r2SCAN predicts that the (010) surface of Cs2Ge3Te5 (C2/m) (slab thickness = 6.5 Å) has a mean distance to the nearest neighbour of 2.912 Å, a distance between the film's outermost nuclei of 5.426 Å and a shortest distance between two atoms of 2.566 Å.

r2SCAN gives the (010) surface of CuTiGe (Pnma) (9.5 Å film) a mean distance to the nearest neighbour of 2.456 Å, a distance between the film's outermost nuclei of 7.963 Å and a shortest distance between two atoms of 2.338 Å.

r2SCAN predicts that the (10-10) surface of Y3NiIn5 (P-62m) (6.4 Å film) has a mean distance to the nearest neighbour of 2.844 Å, a distance between the film's outermost nuclei of 4.984 Å and a shortest distance between two atoms of 2.712 Å.

PBEsol gives the (10-10) surface of TaMnGe (P-62m) (slab thickness = 22.2 Å) a mean distance to the nearest neighbour of 2.468 Å, a distance between the film's outermost nuclei of 21.03 Å and a shortest distance between two atoms of 2.335 Å.

HSE06 predicts that the (010) surface of K2PbSeTe (P21/m) (13.5 Å film) has a mean distance to the nearest neighbour of 2.964 Å, a distance between the film's outermost nuclei of 12.65 Å and a shortest distance between two atoms of 2.622 Å.

HSE06 gives the (100) surface of CsNaPtAs2 (Cmcm) (slab thickness = 6.8 Å) a mean distance to the nearest neighbour of 2.757 Å, a distance between the film's outermost nuclei of 6.276 Å and a shortest distance between two atoms of 2.441 Å.

r2SCAN predicts that the (100) surface of Ti3CN2 (P4/nmm) (6.0 Å film) has a mean distance to the nearest neighbour of 2.006 Å, a distance between the film's outermost nuclei of 4.558 Å and a shortest distance between two atoms of 1.967 Å.

PBEsol predicts that the (110) surface of Rh3Co7 (Amm2) (slab thickness = 7.8 Å) has a mean distance to the nearest neighbour of 2.403 Å, a distance between the film's outermost nuclei of 7.262 Å and a shortest distance between two atoms of 2.297 Å.

PBEsol gives the (10-11) surface of Pd8AuSn6 (R-3) (12.4 Å film) a mean distance to the nearest neighbour of 2.632 Å, a distance between the film's outermost nuclei of 11.10 Å and a shortest distance between two atoms of 2.553 Å.

r2SCAN gives the (110) surface of Rh8Cu (I4/mmm) (slab thickness = 22.6 Å) a mean distance to the nearest neighbour of 2.639 Å, a distance between the film's outermost nuclei of 20.65 Å and a shortest distance between two atoms of 2.586 Å.

r2SCAN gives the (100) surface of Ni2CuAl (I4/mmm) (slab thickness = 3.7 Å) a mean distance to the nearest neighbour of 2.405 Å, a distance between the film's outermost nuclei of 2.045 Å and a shortest distance between two atoms of 2.400 Å.

PBEsol predicts that the (100) surface of Sc3Se (I-4) (slab thickness = 11.0 Å) has a mean distance to the nearest neighbour of 2.751 Å, a distance between the film's outermost nuclei of 10.10 Å and a shortest distance between two atoms of 2.677 Å.

PBEsol gives a (111) film of Y2FeGa6 (about 15 Å thick (on the ordered crystal's own axes), with In for the outermost Ga) a mean distance to the nearest neighbour of 2.585 Å, a height between the outermost atoms of 13.85 Å and a distance from a replaced site to the nearest atom of the rest of the film of 2.685 Å.

PBEsol predicts that a (100) film of Co2Pd2Ni5 (about 10 Å thick (on the ordered crystal's own axes), with Mn for the outermost Co) has a mean distance to the nearest neighbour of 2.447 Å, a height between the outermost atoms of 9.808 Å and a distance from a replaced site to the nearest atom of the rest of the film of 2.457 Å.

r2SCAN predicts that the (010) surface of Zr3Ir2NiZnAl2 (Amm2) (slab thickness = 18.3 Å) has a mean distance to the nearest neighbour of 2.601 Å, a distance between the film's outermost nuclei of 16.80 Å and a shortest distance between two atoms of 2.436 Å.

r2SCAN gives the (010) surface of Ti5Sb (Cmmm) (13.0 Å film) a mean distance to the nearest neighbour of 2.833 Å, a distance between the film's outermost nuclei of 10.79 Å and a shortest distance between two atoms of 2.823 Å.